Calculated properties

| Compound | Space group | Method | Result |
|---|---|---|---|
| F6Rb2Rh | P-3m1 | r2SCAN shifted to the HSE06 gap | calculated optical absorption onset relative to E_g 0.07 eV; photon energy at which the direct absorption coefficient reaches 10 μm⁻¹ 3.48 eV; α_direct at λ = 589 nm 0.00 per μm; η_max of an ideal 0.5 μm thick solar cell (direct transitions only) 4.6 % |
| F2Na5O4V | Amm2 | r2SCAN shifted to the HSE06 gap | photon energy at which the direct absorption coefficient reaches 1 μm⁻¹ 5.61 eV; calculated optical absorption onset relative to E_g 0.00 eV; photon energy at which the direct absorption coefficient reaches 10 μm⁻¹ 5.80 eV; α_direct at λ = 589 nm 0.00 per μm; η_max of an ideal 0.5 μm thick solar cell (direct transitions only) 0.0 % |
| Br2Cl3FRb6 | C2/m | r2SCAN+rVV10 | m_h* (∥ b) 2.0 mₑ; m* of holes at 19° from the c-axis 7.7 mₑ; hole effective mass at 19° from the normal to the bc plane 13 mₑ |
| KHICl | Pm | r2SCAN+rVV10 | m_h* (∥ b) 0.56 mₑ; hole effective mass at 2° from the normal to the bc plane 24 mₑ |